Formula; Space group; Case; observed; Functional; Remark; Result
Pt4Ag; C2/m; -; -; PBEsol; -; bulk modulus K 246 GPa
MgCr5TeSe7; R3m; -; -; r2SCAN; doubtful: the average over energy may be far from the value at the Fermi level itself, and can even change the other way; DOS within ~0.4 eV of EF 0.276 states/eV per atom
Mn3Ge; I4/mmm; neutral Ge vacancy, 32-atom cell, Mn-rich; -; PET-OMat-S (machine-learned potential); -; formation energy 2.25 eV
LuAu4; I4/m; -; -; LDA; -; DOS within ~0.2 eV of EF 0.272 states/eV per atom
paraelectric BaAl2O4; -; lead on the aluminum site, Pb doping level: 25%; -; r2SCAN+rVV10; -; "net μ_spin per cell 1 Bohr magnetons; maximum site-projected spin moment 0.215 Bohr magnetons"
(010)-oriented TaVGe surface; Pnma; 6.8 Å thick layer; -; HISS; -; WF 4.23 eV
Ta6S11Br; P3; far pair; -; rVV10; -; DOS within ~0.4 eV of EF 0.551 states/eV per atom
Au6Cu3Ga2; P-1; -; -; TM; -; theoretical VBM–CBM gap 0.00 eV
Ta8CaPd7; Cm; middle pair; -; HSE06; doubtful: it includes the strain energy of another functional's geometry; energy of the pair relative to the two isolated defects -0.422 eV
D019 Fe3Ga; P63/mmc; platinum on the iron site, Pt doping level: 5.56%; -; HISS; -; "DOS within ~0.4 eV of EF 0.250 states/eV per atom; spin polarisation in the vicinity of the Fermi level -7.38 %; net μ_spin per cell 50.98 Bohr magnetons; maximum site-projected spin moment 3.239 Bohr magnetons"
Zr5Pb3Se; P63/mcm; -; -; PBEsol; -; DOS within ~0.4 eV of EF 0.520 states/eV per atom
BiSb2GaSe6; Cm; 2D form, 2L; -; BEEF-vdW; doubtful; ionisation energy 5.75 eV
β-GaS; P63/mmc; bismuth on the sulfur site, site fraction 1/16; undoped GaS (P63/mmc): band gap = 2.5 eV; HSE06+D3(BJ); -; "theoretical maximum bandgap in the neighbourhood of the Fermi energy 1.323 eV; theoretical E_LUMO − E_HOMO 0.000 eV"
Ti2GeN; R-3m; gallium on the germanium site, site fraction 1/7; -; r2SCAN; -; "lattice parameter a 3.027 angstrom; c-axis length 19.57 angstrom; average distance from the impurity site to the 12 nearest atoms 2.869 angstrom; relative change in volume per atom -0.061 %"
Zr2AuAg; I4/mmm; zinc on the silver site, site fraction 1/8; -; PBEsol; -; DOS within ~0.4 eV of EF 0.920 states/eV per atom
InPbClI2; Cmcm; 2D form, 3L; -; rVV10; -; ionisation energy 5.50 eV